formula & symmetry & system & method & band gap used in the calculation (HSE06 with spin-orbit coupling) [eV] \\
\hline
CaCeLa2N4 & C2/m & temperature: 600, bands: hse06, carriers: electrons, doping: 19 & r2SCAN's bands fitted to HSE06's (with spin-orbit coupling) & 1.56 \\
AgIn5S8 & F-43m & temperature: 600, bands: hse06, carriers: holes, doping: 19 & r2SCAN's bands fitted to HSE06's (with spin-orbit coupling) & 0.95 \\